Calculations on a nearest-neighbor $\mathrm{Ca_{Al}}$–$\mathrm{O_{N}}$ pair in 2H-AlN (charge +1, spin 1/2, about C1 symmetry, nucleus: Ca with 4 N at 2.16 to 2.86 Å and 1 O at 2.20 Å, part of the defect, 2.22 Å from the atom with the most spin) with PBEsol on HSE06 geometries (remark: the isotropic part lacks core polarization) yield an isotropic ⁴³Ca hyperfine coupling a of 3.07 MHz and an axial ⁴³Ca hyperfine coupling b (A∥ = a + 2b) of -7.26 MHz.
With HSE06 on r²SCAN geometries, we obtain for an In atom (neighbours O at 2.13, 2.14, 2.15, 2.16 and 2.25 Å; nearest metal In at 3.18 Å; 4.89 Å from the defect) at an O vacancy with one H 2.7 Å away (charge 0; as H on metal; the missing O was bonded to 1 In, 1 Ga and 1 Zn; the metals nearest to the vacant site are In at 2.0 Å, Zn at 2.1 Å, Zn at 2.3 Å, Zn at 3.1 Å and In at 3.2 Å) in non-crystalline InGaZnO$_4$ (remark: a learned potential made the glass; the structure isn't a minimum in HSE06; it may ionize in a larger cell; this form is never the stable one in HSE06) a net s spin on the atom (in its PAW sphere) of 0.009 electrons, a net p spin on the atom (in its PAW sphere) of 0.003 electrons and a net d spin on the atom (in its PAW sphere) of 0.001 electrons.
Calculations on the reaction Al(CH3)2Cl* → Al(CH3)Cl* + CH3* on Al/Ni-terminated NiAl(110) precovered with 3.0 (EtCp) per nm² (1.64 nm² cell) with r²SCAN+rVV10//rev-vdW-DF2 (remark: the same calculation in rev-vdW-DF2 missed its lab check on clean surfaces' barriers; it binds differently on the clean surface; the clean surface's cell may differ in width) yield an energy of the transition state less that on the clean surface, both relative to the gas of 1.49 eV.
With r²SCAN molecular dynamics, we obtain for one impact of a neutral 50 eV Ar atom on Cl/Si$_{0.5}$Ge$_{0.5}$(100)-(2×1) at a coverage of 1 Cl per dimer atom (75° off-normal incidence, trajectory 1.96 Å from Cl sitting 2.0 Å above the top and 1.78 Å from Cl sitting 1.9 Å above the top, 0 K substrate, depths referenced to the uppermost host atom, positive downward, negative above it) (remark: one trajectory, not a mean) a distance from the projectile to its nearest atom (at 0.8 fs) of 3.75 Å, a distance from the projectile to its nearest atom (at 5 fs) of 3.58 Å, a distance from the projectile to its nearest atom (at 9.2 fs) of 3.54 Å, a distance from the projectile to its nearest atom (at 13.4 fs) of 3.61 Å, a distance from the projectile to its nearest atom (at 17.6 fs) of 3.66 Å and a distance from the projectile to its nearest atom (at 21.7 fs) of 3.58 Å.
Calculations on In diffusing interstitially in rhombohedral perovskite LaAlO$_3$ (path: the lowest for long-range travel within one plane, charge +1) with r²SCAN (remark: rough, as the host's stress is far from linear; depends on the cell's size; a rival form or path lies close; not checked against measurements) yield a migration barrier at a hydrostatic volume change of -1.5% of 1.222 eV, a migration barrier at a hydrostatic volume change of +1.5% of 0.993 eV and a migration barrier at +2% biaxial strain in the (001) plane of 0.588 eV.
Calculations on the AlH(CH$_3$)$_2$* → Al(CH$_3$)$_2$* + H* step on Al-terminated RuAl(100) at a CH$_3$ precoverage of 6.5 nm⁻² (slab area 1.07 × 10⁻¹⁴ cm² per cell) with harmonic transition-state theory on r²SCAN+rVV10//rev-vdW-DF2 (remark: the same calculation in rev-vdW-DF2 missed its lab check on clean surfaces' barriers; the layer rearranges into a higher form than its reference, and a lower one may exist; an adsorbed state may be short-lived; the barrier may be too high, as the path starts above the reactants' lowest state) yield a log10 of the backward rate constant in s⁻¹ (300 °C, per site at unit coverages) of 4.1.
Calculations on a C atom (in C4H10AlO; bonded to 3 H and Al) of the adsorbed product of the step O-H* + AlMe2(OiPr) → O-AlMe(OiPr)* + CH4 on amorphous SiO2 with 4.1 OH per nm² (coverage 0.69 per nm²) with r²SCAN ΔSCF on r²SCAN+rVV10 geometries (remark: its lab check passed, but had no case like this; one small patch, and a learned potential made the glass; the surface is metastable, as it has a lower form; the product may have lower forms) yield a core-level C 1s binding energy (from the vacuum level of the adsorbate-free surface, calibrated to one measured line) of 289.12 eV.
With r²SCAN + T-matrix and Boltzmann transport, we obtain for interstitial Au in beta-Si3N4 (P63/m) (charge +1, no free-carrier scattering, 1e20 defects/cm³, averaged over directions) (remark: this method missed its lab check on dopants that give free carriers; the defect's scattering is probably a little low; this method makes the pure crystal's conductivity far too high) an added thermal resistivity at 300 K of 3.7 m K/kW.